DFT-PBE run on Ga₃AlAs₂Bi₂ in Cm, (010) slab, 8.6 Å film finished: ionization energy = 4.6 eV
rSCAN run on AlIn₂PAs₂ in Cm, (010) slab, 8.4 Å film finished: ionization energy = 5.5 eV
DFT-PBEsol run on Nb in Im-3m, Hf substituting for Nb, 1 in 32 (remark: doubtful) finished: density of states within about 0.4 eV of the Fermi level = 1.366 states/eV per atom
PBE+D3(BJ) run on CdTeMoO6 in P-421m, Cu substituting for Cd, 1 in 4 finished: net spin moment of the cell = 0.999 μB, largest spin moment on one atom = 0.622 μB
DFT-PBE run on Ge2SiN4 in Pm, Al substituting for Ge (site 2 of 4), 1 in 8 finished: calculated widest gap near the Fermi level = 2.917 eV, calculated gap between filled and empty levels = 0.000 eV
DFT-r2SCAN run on ThCr2Si2-type BaPd2As2 in I4/mmm, neutral Pd vacancy, 25-atom cell finished: mean outward shift of the defect site's first shell of neighbours = 0.078 Å, largest shift of a host atom = 0.113 Å
optB86b-vdW run on HfSTe in P3m1, sheet, 2 layers finished: density of states within about 0.2 eV of the Fermi level = 0.223 states/eV per atom
DFT-r2SCAN run on HgCdTe₂ in P3m1, (112̄0) slab, 9.2 Å film finished: electron affinity = 4.0 eV
PET-MAD-S 1.6+D3(BJ) (machine-learned potential) run on zinc-blende silicon carbide, (110) slab, 4.7 Å film, hydrogen-capped finished: surface energy relative to the bulk and H2 molecules = 0.262 J/m²
DFT-PBE run on orthorhombic strontium zirconium oxide in Pnma, (100) slab, 5.9 Å film finished: surface energy = 1.0 J/m2
DFT-r2SCAN run on chalcopyrite copper gallium selenide finished: calculated smallest direct gap = 0.560 eV; vs experiment: band gap 1.67 eV (chalcopyrite)
revPBE run on NiPd₂IrGe₂ in P4/nmm, point defect In_Pd (9-fold site), 12.5% In finished: density of states within about 0.4 eV of the Fermi level = 0.354 states/eV per atom